Simulation summary

According to HSE06+D3(BJ), Sb3ScSe2S2Te2 (Cm) has a theoretical E_gap of 1.17 eV.